Simulation summary

PBEsol run on diffusion of the O interstitial or interstitialcy along the Σ7 (21-30) twin boundary in WC-type TaN (remark: not checked against measurements) finished: segregation energy of the defect from the TaN lattice interior (negative = trapped at the boundary) = -4.01 eV